Simulation summary

crystal & symmetry & case & theory & result \\
\hline
monoclinic Sr$_3$Zn$_{11}$ & #12 & - & DFT (r2SCAN) & a 14.14 Å; cell length b 9.239 Å; lattice parameter c 4.457 Å \\
Ga4SnSb2Te & I-42m & P substituting for Te, 1 in 4 & DFT (PBEsol) & computed electronic gap between occupied and empty levels 0.000 eV \\